According to r2SCAN + Boltzmann transport with a constant relaxation time, C14 Laves phase KAu2 (space group P63/mmc) (r2SCAN structure) (remark: this method missed its lab check on Hall coefficients for a constant mean free path) has an ordinary low-field Hall coefficient RH for B ∥ a at 295 K (negative for electrons) of -1.24 ×10⁻¹⁰ m³/C, an initial slope dρ_H/dB of the ordinary Hall resistivity at 295 K for B ∥ c (negative if electron-like) of -2.69 ×10⁻¹⁰ m³/C and an orientationally averaged weak-field ordinary Hall coefficient at 295 K of -1.72 ×10⁻¹⁰ m³/C.
According to PBEsol + Boltzmann transport with a constant mean free path, KB6 (space group Pm-3m, No. 221) (geometry optimized at the r²SCAN level) (remark: the same calculation in r2SCAN missed its lab check) has an ordinary Hall coefficient R0 in the weak-field limit at 295 K (negative for electron-like carriers) of 3.80 ×10⁻¹⁰ m³/C.